SOGGA11 run on Na3In3SeS5 in P31m finished: theoretical electronic band gap = 2.32 eV
r²SCAN run on RbAcS2 in P6_3/mmc finished: theoretical electronic band gap = 3.24 eV